Calculated properties

We ran r2SCAN on Re_i diffusion in orthorhombic Mo2C (molybdenum carbide) in #60 (cell edges ordered a < c < b) and found that its Bader charge of Re (at the transition state) is -0.03 e, its magnetic moment of Re (at the transition state) is 0 μB, its relaxation volume (at the transition state) is 17.3 Å³, its shortest Re-C distance (at the transition state) is 2.19 Å and its shortest Re-Mo distance (at the transition state) is 2.34 Å.
When Re_i diffusion in cubic ZrC (zirconium carbide) in #225 is calculated with r2SCAN, the Bader charge of Re (in the lowest state) is 0.79 e, the magnetic moment of Re (in the lowest state) is 0 μB, the relaxation volume (in the lowest state) is 28.6 Å³, the shortest Re-C distance (in the lowest state) is 1.96 Å and the shortest Re-Zr distance (in the lowest state) is 2.51 Å.
We ran r2SCAN on interstitial Re in amorphous Ru50Ti50 (inserted into the largest voids, then relaxed, average over sites) (remark: a learned potential made the glass) and found that its Bader charge of Re (at rest) is -0.90 e, its Bader volume of Re (at rest) is 19.9 Å³, its magnetic moment of Re (at rest) is 0 μB and its distance from Re to its nearest atom (at rest) is 2.41 Å.
When one Re atom on free-standing monolayer 1H-WS2 with O in place of one S of the upper face (where it lands from below) is calculated with r²SCAN+rVV10, the Bader charge of Re is 0.59 e, the Hirshfeld moment of Re is 1.78 μB, the net spin moment is 3 μB, the shortest Re-S distance is 2.22 Å and the shortest Re-W distance is 2.84 Å.